Computed values

| compound | space group | method | result |
|---|---|---|---|
| rhombohedral Ba3Ir2O9 | R-3c | r²SCAN | E(lowest collinear) − E(spin spiral) 0.0 meV per magnetic atom; departure from collinearity between the closest mutually rotated neighbouring moments in the spiral 0.00 deg; twist rate of the spin spiral 0 ° per nm |
| tetragonal YMn2Si2 | I4/mmm | r²SCAN | E(lowest collinear) − E(spin spiral) 0.0 meV per magnetic atom; twist rate of the spin spiral 0 ° per nm; departure from collinearity between the closest mutually rotated neighbouring moments in the spiral 0.00 deg; fraction of the spin-twist energy cost canceled by competing exchange interactions 25 % |
| monoclinic CoFe2In3AlO10 | P2/m | r²SCAN+U | E(lowest collinear) − E(spin spiral) 5.6 meV per magnetic atom; real-space periodicity of the spiral magnetic order 9 angstrom; departure from collinearity between the closest mutually rotated neighbouring moments in the spiral 66 deg; twist rate of the spin spiral 401 ° per nm |
| orthorhombic NaFe4In2SbO12 | Pmma | r²SCAN+U | E(lowest collinear) − E(spin spiral) 8.4 meV per magnetic atom; twist rate of the spin spiral 226 ° per nm; real-space periodicity of the spiral magnetic order 16 angstrom; departure from collinearity between the closest mutually rotated neighbouring moments in the spiral 77 deg |
| monoclinic KGd4H3Br8 | Pm | r²SCAN | E(lowest collinear) − E(spin spiral) 1.4 meV per magnetic atom; departure from collinearity between the closest mutually rotated neighbouring moments in the spiral 82 deg |
| rhombohedral HgReCl6 | R3 | r²SCAN+rVV10 | E(lowest collinear) − E(spin spiral) 4.1 meV per magnetic atom; twist rate of the spin spiral 189 ° per nm; real-space periodicity of the spiral magnetic order 19 angstrom; departure from collinearity between the closest mutually rotated neighbouring moments in the spiral 62 deg |
| monoclinic FeMoF6 | P2/c | r²SCAN+U | E(lowest collinear) − E(spin spiral) 0.0 meV per magnetic atom; fraction of the spin-twist energy cost canceled by competing exchange interactions 20 %; departure from collinearity between the closest mutually rotated neighbouring moments in the spiral 0.00 deg; twist rate of the spin spiral 0 ° per nm |
| monoclinic Gd4PdO7 | C2/m | r²SCAN | E(lowest collinear) − E(spin spiral) 0.0 meV per magnetic atom; twist rate of the spin spiral 0 ° per nm; departure from collinearity between the closest mutually rotated neighbouring moments in the spiral 0.00 deg |
| trigonal LiCaFeN2 | P3m1 | r²SCAN | E(lowest collinear) − E(spin spiral) 22.4 meV per magnetic atom; twist rate of the spin spiral 774 ° per nm; real-space periodicity of the spiral magnetic order 5 angstrom; departure from collinearity between the closest mutually rotated neighbouring moments in the spiral 60 deg |
| trigonal ZrMn2Ru3 | P-3m1 | r²SCAN | E(lowest collinear) − E(spin spiral) 0.0 meV per magnetic atom; twist rate of the spin spiral 0 ° per nm; departure from collinearity between the closest mutually rotated neighbouring moments in the spiral 0.00 deg |
| rhombohedral Rb3Cu2Cl9 | R-3c | r²SCAN | E(lowest collinear) − E(spin spiral) 1.1 meV per magnetic atom; twist rate of the spin spiral 251 ° per nm; real-space periodicity of the spiral magnetic order 14 angstrom; departure from collinearity between the closest mutually rotated neighbouring moments in the spiral 44 deg |
| hexagonal CuMnSc2O5 | P-6m2 | r²SCAN+U | E(lowest collinear) − E(spin spiral) 9.2 meV per magnetic atom; twist rate of the spin spiral 742 ° per nm; real-space periodicity of the spiral magnetic order 5 angstrom; departure from collinearity between the closest mutually rotated neighbouring moments in the spiral 60 deg |
| rhombohedral Ta2Fe3Ga | R-3m | r²SCAN | E(lowest collinear) − E(spin spiral) 0.0 meV per magnetic atom; twist rate of the spin spiral 0 ° per nm; departure from collinearity between the closest mutually rotated neighbouring moments in the spiral 0.00 deg; fraction of the spin-twist energy cost canceled by competing exchange interactions 25 % |
| monoclinic Na2Cu3O4 | C2/m | r²SCAN+U | E(lowest collinear) − E(spin spiral) 1.5 meV per magnetic atom; twist rate of the spin spiral 200 ° per nm; real-space periodicity of the spiral magnetic order 18 angstrom; departure from collinearity between the closest mutually rotated neighbouring moments in the spiral 58 deg |
| CuFeRh2O5 | P63/mmc | r²SCAN+U | E(lowest collinear) − E(spin spiral) 18.0 meV per magnetic atom; real-space periodicity of the spiral magnetic order 5 angstrom; departure from collinearity between the closest mutually rotated neighbouring moments in the spiral 60 deg; twist rate of the spin spiral 755 ° per nm |
| NaYCoWO6 | P21 | r²SCAN+U | E(lowest collinear) − E(spin spiral) 0.0 meV per magnetic atom; fraction of the spin-twist energy cost canceled by competing exchange interactions 5 %; departure from collinearity between the closest mutually rotated neighbouring moments in the spiral 0.00 deg; twist rate of the spin spiral 0 ° per nm |